First-principles data

Within r2SCAN, rhombohedral TiNbMoP3 (space group R3, no. 146) is found to have a crystallographic density D_x of 5.995 g/cc, a mean distance to the closest neighbouring atom of 2.488 angstrom, a unit-cell parameter a of 5.686 angstrom, a c-axis length of 9.784 angstrom and an average Ti-site bond length (6 nearest neighbors) of 2.497 angstrom. tetragonal magnesium boronitride (space group P4/mmm, no. 123) was studied in SevenNet-0 (machine-learned potential) (remark: without LO-TO splitting), where its highest optical phonon frequency at Γ equals 1762 cm^-1. Hf2Ti3Mn (space group R-3m) was studied in AM05, where its D(E) averaged from about 0.2 eV below to about 0.2 eV above E_F equals 1.330 states/eV per atom. Within r²SCAN+D3(BJ)-ATM, trigonal TiPt2S2Se4 (space group P3m1, no. 156) is found to have a heat of formation of -0.78 eV/atom. tetragonal ordered Na1.5Li0.5Se (space group P-4m2, no. 115) was studied in PBEsol, where its static dielectric constant equals 8.6. cubic ScNbW4 (space group F-43m, no. 216) (on the lattice of ScZrW4) was studied in r2SCAN, where its intrinsic resistivity at 300 K equals 12.7 μΩ-cm. rhombohedral carbon (space group R-3m, no. 166) (+1.2% uniaxial strain along [0001]) was studied in r²SCAN+rVV10, where its unit-cell parameter a equals 2.455 angstrom, its c-axis length equals 20.75 angstrom, its crystallographic density D_x equals 2.209 g/cc, its mean distance to the closest neighbouring atom equals 1.418 angstrom, its shortest center-to-vertex distance in the C coordination polyhedron equals 1.418 angstrom and its d_max from C to its first coordination shell equals 1.418 angstrom. Experiment gives unstrained C (lonsdaleite, P63/mmc) a density of 3.51 g/cm³. tetragonal V3B2 (space group P4/mbm, no. 127) was studied in r2SCAN, where its D(E) averaged from about 0.2 eV below to about 0.2 eV above E_F equals 0.330 states/eV per atom. Within evGW@r²SCAN, rhombohedral Na4BaSb2 (space group R-3m, no. 166) (on the lattice of Na4BaAs2) is found to have a calculated direct band gap of 2.244 eV. cubic silicon hexaboride was studied in HSE06 (remark: without LO-TO splitting), where its highest optical phonon frequency at Γ equals 1344 cm^-1. Within r2SCAN, tetragonal MgIrZn2 (space group I-4m2, no. 119) is found to have a unit-cell parameter a of 3.767 angstrom, a c-axis length of 8.127 angstrom, a crystallographic density D_x of 10.00 g/cc and a mean distance to the closest neighbouring atom of 2.664 angstrom. Au6BSn2 (space group Fm-3m) (on the lattice of Ni6BSn2) was studied in PBEsol (remark: doubtful), where its D(E) averaged from about 0.2 eV below to about 0.2 eV above E_F equals 0.319 states/eV per atom.